DFT results

* rock-salt Al0.75Sc0.25N doped with 2.08 at.% Lu (cation basis), zero stress, one Al35Sc12LuN48 special quasirandom structure (SQS): DFT-LDA (remark: the same calculation in HSE06 missed its lab check) calculated band gap (counting any defect levels) 1.29 eV
* wurtzite CdSe, Zn_Cd, Δμi = 0 for all elements, relative to the elemental phases: r2SCAN+rVV10 with HSE06 band edges (remark: not checked against measurements) formation energy with Fermi level in mid gap -0.10 eV, most stable charge with Fermi level in mid gap 0.00 e
* acac adsorbed on Ru(10-11), acac: acetylacetonate: r2SCAN+rVV10//rev-vdW-DF2 (remark: the same calculation in rev-vdW-DF2 missed its lab check) formation energy (against CH4(g), H2O(g) and H2(g)) 3.27 eV
* gaseous HfF(NMe2)⁺, doublet, cation of: (dimethylamido)fluorohafnium: ωB97X-D3(BJ) Hirshfeld charge on the Hf atom 1.06 e, Hirshfeld charge on the F atom -0.20 e, Hirshfeld charge on the dimethylamido ligand 0.14 e, Hirshfeld spin population on the Hf atom 0.97, Hirshfeld spin population on the F atom 0.01, Hirshfeld spin population on the dimethylamido ligand 0.02
* elementary step CCN* + * → C2* + N* on Al3Ta(110) with Al termination: r2SCAN+rVV10//rev-vdW-DF2 (remark: the same calculation in rev-vdW-DF2 missed its lab check) activation barrier from the adsorbed reactant 1.46 eV
* gas-phase reaction SiCl4(NH2Me) → SiCl4 + MeNH2: r2SCAN-D4//PBE0-D3(BJ) (remark: not checked against measurements) bond dissociation enthalpy at 298 K 22.9 kJ/mol
* interstitial C solute at the asymmetric Σ75 CSL boundary (3 -4 0)/(2 -11 10) (misorientation angle 52.2°) in CsCl-structure RuAl, site 16 of 125, sorted from most to least stable with an ML potential, 0.75 solute atoms nm⁻²: RPBE (remark: not checked against measurements) segregation energy from its most stable site in bulk RuAl (negative if bound) -0.45 eV
* diamond cubic Si, Se_Si–V_Si, N↑ − N↓ equivalent to 1 μB at q = +1 and 2 μB at q = 0: DD-r2SCAN (remark: the spin is unsure; the carrier changes its orbital on the way; such barriers missed their lab check, and real ones can be far lower) Marcus capture barrier (electron capture at charge +1) 0.23 eV, Marcus capture barrier (hole capture at charge 0) 0.10 eV
* periclase (MgO), Sb_Mg, charge state +1, free-carrier scattering neglected, defect concentration 1 × 10²⁰ cm⁻³: r2SCAN + T-matrix and Boltzmann transport (remark: this method missed its lab check on dopants that give free carriers; the defect's scattering is probably a little low) lattice thermal conductivity at 300 K (with only the defect's force-constant change) 41.2 W/(m K)
* tetragonal P42/nmc Hf0.5Zr0.5O2 with Mg and W substituting 3.12% and 3.12% of the cations, respectively, zero stress, one Hf15Zr15MgWO64 special quasirandom structure (SQS): GGA-PBEsol (remark: the same calculation in r2SCAN+rVV10 missed its lab check; the cell is held, and may deform if free; linear only in small fields; functionals disagree widely; the atoms moved further after the cell was relaxed, which leaves some stress) mean static permittivity (at fixed strain) 71.8, lowest principal static permittivity (at fixed strain) 20.2, middle principal static permittivity (at fixed strain) 77.3, highest principal static permittivity (at fixed strain) 118.0
* missing oxygen atom in amorphous In-Ga-Zn oxide with In, Ga and Zn in the atomic ratio 5:1:6, mean across samples: HSE06 (relaxed in HSE06) + transition-state theory with r2SCAN prefactors (remark: a learned potential made the glass; not checked against measurements) activation energy of the defect's diffusivity (charge +2, 100 to 400 °C) 1.24 eV
* 4H-SiC(0001), with one H on each top Si atom, reaction Si-H* + MoOCl4 → Si-MoOCl3* + HCl, 0.98 nm² cell: HSE06-D3(BJ)//r2SCAN+rVV10 (remark: not checked against measurements; a structure isn't fully relaxed; its electronic state is in doubt; on the hexagonally stacked one of this polytype's two terraces; the product isn't quite the equation's) reaction energy (from the separated reactants to the adsorbed products) 1.14 eV
* tetragonal (P42/nmc) HfO2:Sr with Sr at a cation-site fraction of 3.12% and compensating V_O at an O-site fraction of 1.56%, zero stress, one Hf31SrO63 special quasirandom structure (SQS): r2SCAN+rVV10 (remark: not checked against measurements; the tetragonal cell is distorted, and is tetragonal only on average; the atoms moved further after the cell was relaxed, which leaves some stress) Hill bulk modulus 206 GPa, Hill shear modulus 72 GPa
* gas-phase dissociative electron attachment e⁻ + CuCp(N2) → Cu(N2)⁻ + Cp: r2SCAN-D4//ωB97X-D3(BJ) (remark: not checked against measurements) thermochemical threshold energy at 0 K 2.55 eV
* the gas-phase ion-pair formation e⁻ + GaMe2(dmp) → GaMe(dmp)⁺ + CH3⁻ + e⁻, dmp: 3-dimethylaminopropyl: ωB97M-V//ωB97X-D3(BJ) (remark: not checked against measurements) thermochemical threshold energy at 0 K 7.97 eV
* one Ir atom on free-standing pristine graphene, at 6% biaxial tension, where it lands: r2SCAN+rVV10 (remark: this method missed its lab check) distance from the sheet's mid-plane 1.95 Å
* oxidative addition reaction [Ru(tmm)(CO)2] + Si2H6 → [Ru(SiH3)2(tmm)(CO)2] in the gas phase, tmm: trimethylenemethane: PBE0-D3(BJ)//ωB97X-D3(BJ) (remark: the same calculation in ωB97M-V missed its lab check on activation energies) activation enthalpy at 298 K (from separated reactants, singlet path) -29.5 kJ/mol
* Ti(OiPr)4 adsorbed on hydroxylated monoclinic HfO2(-111), with 2.3 terminal OH and 2.3 bridging OH per nm², molecular adsorbate, areal density 0.57 nm⁻²: HSE06-D3//r2SCAN+rVV10 (remark: not checked against measurements) adsorption energy (negative if bound) -3.44 eV
* amorphous InGaZnO4 (cooled at 270 K/ps), O atom (neighbours Zn at 1.99 Å (which has 3 O), Ga at 1.99 Å (5 O), Ga at 2.05 Å (5 O), In at 2.20 Å (6 O); 2.74 Å from the defect) at an O vacancy (charge 0; the missing O was bonded to 1 Ga and 2 Zn; nearest metals Ga at 1.5 Å, Zn at 1.7 Å, Zn at 1.9 Å, Ga at 2.7 Å and Ga at 2.7 Å): r²SCAN (remark: such values missed their lab check; a learned potential made the glass; includes a lasting rearrangement of the glass) quadrupole coupling C_Q of ¹⁷O -1.28 MHz, field-gradient asymmetry η 0.24
* amorphous In-Ga-O with In:Ga = 1:5, O atom (bonded to 1 In and 2 Ga; 3.10 Å from the defect) at an O vacancy holding one H (charge -1; as H on metal; the missing O was bonded to 1 In and 2 Ga; nearest metals Ga at 1.9 Å, In at 2.0 Å, Ga at 2.4 Å, Ga at 3.4 Å and Ga at 3.6 Å): HSE06 on r2SCAN geometries (remark: such values missed their lab check; a learned potential made the glass; metals trap two of the electrons, and in HSE06 such forms are almost never as stable as charge +1) quadrupole coupling C_Q of ¹⁷O 5.08 MHz
* MeSO3H adsorbed on amorphous SiO2 with 2.1 OSiMe3 and 2.1 OH per nm², molecular adsorbate, areal density 0.69 nm⁻²: RPBE-D3//r2SCAN+rVV10 (remark: not checked against measurements; distant slab atoms move, so it may depend on the cell's size; one small patch, and a learned potential made the glass; the surface is metastable, as it has a lower form) adsorption energy (negative if bound) -0.82 eV
* a single Mo adatom on W(110) with Mo in a quarter of its top layer: GGA-PBEsol (remark: the same calculation in r2SCAN+rVV10 missed its lab check on metal adatoms; the added element's arrangement is assumed) adsorption energy from the free atom (negative if bound) -6.196 eV
* WF6 adsorbed on bare β-Ga2O3(010), coverage 0.73 per nm², reacted: split into WF5 (on Ga and O) and F (on Ga), 1 W-F bond opened: rev-vdW-DF2//r2SCAN+rVV10 (remark: not checked against measurements; the surface is metastable, as it has a lower form; other products may be lower) reactive adsorption energy from the gas (negative if exothermic) -2.81 eV
* bare, unpassivated (-111) surface of the monoclinic polymorph of ZrO2, surface Zr atom (bonded to 6 O, and to O of the adsorbate; 1.4 Å below the adsorbate-free surface's top heavy atom; one of 3 alike) beside intact adsorbed Mo(CO)6, coverage = 0.75/nm2: r2SCAN+rVV10 shortest bond length Zr-O 2.08 Å, longest bond length Zr-O 2.16 Å, bond length Zr-O (to the adsorbate) 2.46 Å
* (111)[1-10] symmetric tilt GB in C11b-structured WSi2: GGA-PBEsol (remark: not checked against measurements; the cut leaves faces that lie above the crystal's plain ones) work of separation 3.68 J/m²
* isolated neutral N–As atom pair, ΔE = E_pair − ΣE_atom, lowest electronic state identified: scalar-relativistic CCSD(T) (remark: not checked against measurements; less sure, as one determinant describes the pair poorly) interaction energy (0.45 Å apart) 655.3 eV
* surface-bound Ta[N(CH3)2]4 on TaSi2(10-12) with silicon termination: rev-vdW-DF2 shortest bond from adsorbate Ta to surface Ta 2.88 Å, shortest bond from adsorbate Ta to surface Si 2.91 Å, shortest bond from adsorbate N to surface Si 1.89 Å, longest Ta-N bond length within the adsorbate 2.35 Å, longest C-N bond length within the adsorbate 1.48 Å
* tetragonal CdPd5As (space group P4/mmm), r2SCAN-relaxed structure: r2SCAN with spin–orbit coupling ballistic conductance per area (across the (001) plane) 0.538 ×10¹⁵ S/m², ballistic conductance per area (across the (100) plane) 0.428 ×10¹⁵ S/m², ballistic conductance per area (across the (110) plane) 0.472 ×10¹⁵ S/m², ballistic conductance per area (across the (101) plane) 0.485 ×10¹⁵ S/m², ballistic conductance per area (across the (111) plane) 0.488 ×10¹⁵ S/m²
* wurtzite ZnO (space group P63mc), vacancy of O next to a vacancy of Zn, charge +1, spin 1/2, about C1 symmetry, nucleus: O with 4 Zn at 1.96 to 1.98 Å, 3.02 Å from the atom with the most spin: r2SCAN on HSE06 geometries (remark: in a test radical the isotropic part was over 25% off the all-electron value) isotropic ¹⁷O hyperfine coupling a -4.22 MHz, axial ¹⁷O hyperfine coupling b (A∥ = a + 2b) -6.55 MHz
* the reaction MoHCp(CO)3* + O* → MoHCp(CO)2* + CO2* on Mo(110): r2SCAN+rVV10//rev-vdW-DF2 (remark: the same calculation in rev-vdW-DF2 missed its lab check; only an estimate, as no saddle converged) activation barrier from the separately adsorbed reactants 1.77 eV
* the aqueous cleavage of the Si-N bond of SiF3-NHSiH3 (a cluster model of silicon nitride) by F⁻ with NH4⁺, 3 further explicit waters, etchant at 1 mol/L, its parts already together, associative path: PBE0-D3(BJ)/SMD//B3LYP-D4 (remark: this method missed its lab check; in ωB97M-V/SMD it lies below a neighboring minimum, so is no barrier from that side) Gibbs energy of the second transition state relative to the separated reactants (Si-O forms, 25 °C) 14.2 kJ/mol, Gibbs energy of the fourth transition state relative to the separated reactants (2 H transfers, 25 °C) -26.3 kJ/mol
* rutile TiO2, N_i: DD-RSH-CAM (remark: a lower state may be missing; this method missed its lab check) transition level above valence band (+3/-1) 2.56 eV, transition level below conduction band (+3/-1) 1.51 eV, transition level above valence band (-1/-3) 3.31 eV, transition level below conduction band (-1/-3) 0.77 eV